First-principles data

compound  space group  system  functional  d_NN(Cl–Zn) at q = -1 [Å]  off-centre displacement of the Cl atom at charge -1 [Å]
ordered ZnSe0.25S0.75  No. 215  chlorine-for-sulfur substitution (ClS), ordered phase of the alloy  HSE06  2.30  0.87